CuAu-ordered copper indium disulfide, Ir replacing In, 1 of 8 replaced by r2SCAN+rVV10 -> energy of substitution 2.88 eV
Ti2Ni (Fd-3m, No. 227), Nb replacing Ti (6-fold site), 1 of 16 replaced by rev-vdW-DF2 (remark: doubtful: it includes the strain energy of another functional's geometry) -> energy of substitution 0.51 eV
Lu3ScO6 (R-3, No. 148), La replacing Sc (site 1 of 2), 1 of 4 replaced by TM (remark: doubtful: it includes the strain energy of another functional's geometry) -> energy of substitution 2.26 eV
NbAu3 (P4/mmm, No. 123), Ag replacing Au (next to 8 Au and 4 Nb), 1 of 24 replaced by r2SCAN+SOC (remark: doubtful: it includes the strain energy of another functional's geometry) -> energy of substitution 0.42 eV
B2 PdCu (Pm-3m), Sn substituting for Cu, 1 in 16 by r2SCAN -> energy of substitution -1.83 eV
FePt3 (P4/mmm), Cr substituting for Pt (site 2 of 2), 1 in 24 by r2SCAN (remark: doubtful: the run may have ended in a false, metastable or unconverged electronic or spin state) -> energy of substitution -0.04 eV
Cd2SSe (P-4m2), Te substituting for Se, 1 in 8 by optB88-vdW (remark: doubtful: it includes the strain energy of another functional's geometry) -> energy of substitution 0.50 eV
Fe5Al8 (I-43m, No. 217), Ni replacing Al (11-fold site), 1 of 16 replaced by PBEsol -> energy of substitution -0.31 eV
Au2Pd3Sn2 (C2/m, No. 12), Cd replacing Au, 1 of 8 replaced by r2SCAN -> energy of substitution -0.21 eV
Ti3Sn (Pm-3m, No. 221), Zn replacing Sn, 1 of 8 replaced by PBEsol -> energy of substitution 0.76 eV
AgInGeS4 (I-4), Cl substituting for S, 1 in 20 by HSE06 -> energy of substitution 0.54 eV
La2Ni2GeAs (P-6m2, No. 187), Si replacing Ge, 1 of 4 replaced by PET-OMat-S (machine-learned potential) -> energy of substitution 0.02 eV
Pd3CuSe6 (R3), Ni substituting for Pd (site 1 of 3), 1 in 12 by BEEF-vdW -> energy of substitution 0.04 eV
GdLa3O (Cmmm, No. 65), Sc replacing Gd, 1 of 6 replaced by PET-OMat-S (machine-learned potential) -> energy of substitution -0.02 eV
TaMoFe4 (F-43m, No. 216), Mn replacing Mo, 1 of 4 replaced by PBEsol -> energy of substitution 0.34 eV
Ta3Cu (Pm-3n, No. 223), Zr replacing Ta, 1 of 24 replaced by PBEsol -> energy of substitution -0.05 eV